Calculated properties

M-phase (P21/c) HfO₂ (010) film with 6 layers of metal ions and vacuum on both sides, each surface carrying 4 added H₂O per 26 Å²
functional: r²SCAN+rVV10
remark: not checked against measurements
bulk-referenced out-of-plane strain between cation planes 1 and 2 (labeled from the surface, two-face average): 0.3 %
bulk-referenced out-of-plane strain between cation planes 2 and 3 (labeled from the surface, two-face average): 0.1 %
bulk-referenced out-of-plane strain between cation planes 3 and 4 (labeled from the surface, two-face average): 0.0 %

M-phase (P21/c) Hf₀.₅Zr₀.₅O₂ (111) film with 8 layers of metal ions and vacuum on both sides, Hf and Zr alternating from plane to plane, clean and uncapped
functional: r²SCAN+rVV10
remark: this method missed its lab check
bulk-referenced out-of-plane strain between cation planes 1 and 2 (labeled from the surface, two-face average): -0.2 %
bulk-referenced out-of-plane strain between cation planes 2 and 3 (labeled from the surface, two-face average): 0.2 %
bulk-referenced out-of-plane strain between cation planes 3 and 4 (labeled from the surface, two-face average): 0.2 %
bulk-referenced out-of-plane strain between cation planes 4 and 5 (labeled from the surface, two-face average): 0.1 %

isolated Al₂O₃(100) slab of 6 cation layers built from the θ phase (C2/m), indexing cell: 11.8 × 2.9 × 5.6 Å, in-plane lattice: relaxed, reference area: as cut, surfaces: bare
functional: r²SCAN+rVV10
remark: this method missed its lab check
bulk-referenced out-of-plane strain between cation planes 1 and 2 (labeled from the surface, two-face average): 0.6 %
bulk-referenced out-of-plane strain between cation planes 2 and 3 (labeled from the surface, two-face average): 0.4 %
bulk-referenced out-of-plane strain between cation planes 3 and 4 (labeled from the surface, two-face average): 0.7 %

M-phase (P21/c) ZrO₂ (-101) film with 8 layers of metal ions and vacuum on both sides, 1 O adsorbed as peroxide per 35 Å² cell on each surface
functional: r²SCAN+rVV10
remark: not checked against measurements
cation interlayer relaxation Δd_1,2 vs. bulk (counted from the higher-E_vac surface): -7.0 %
cation interlayer relaxation Δd_2,3 vs. bulk (counted from the higher-E_vac surface): 2.8 %
cation interlayer relaxation Δd_3,4 vs. bulk (counted from the higher-E_vac surface): 0.8 %
cation interlayer relaxation Δd_4,5 vs. bulk (counted from the higher-E_vac surface): -0.7 %
cation interlayer relaxation Δd_5,6 vs. bulk (counted from the higher-E_vac surface): 1.0 %
cation interlayer relaxation Δd_6,7 vs. bulk (counted from the higher-E_vac surface): -0.5 %

a free-standing (112) film of 6 cation layers cut from anatase (I41/amd) TiO2, in-plane lattice relaxed, with areas as cut, bare
functional: r²SCAN+rVV10
remark: this method missed its lab check
bulk-referenced out-of-plane strain between cation planes 1 and 2 (labeled from the surface, two-face average): -3.1 %
bulk-referenced out-of-plane strain between cation planes 2 and 3 (labeled from the surface, two-face average): -1.1 %
bulk-referenced out-of-plane strain between cation planes 3 and 4 (labeled from the surface, two-face average): -1.3 %

freestanding (110)-oriented rutile GeO₂ (P42/mnm) film 4 cation layers thick, unpassivated
functional: r²SCAN+rVV10
remark: this method missed its lab check
bulk-referenced out-of-plane strain between cation planes 1 and 2 (labeled from the surface, two-face average): 0.8 %
bulk-referenced out-of-plane strain between cation planes 2 and 3 (labeled from the surface, two-face average): 0.7 %